Simulation summary

r2SCAN gives ordered Ba0.25Ca0.75O (No. 65) a volume per atom of 16 Å³ per atom.

EAM (force field) gives Au8Fe (No. 139) a volume per atom of 16 Å³ per atom.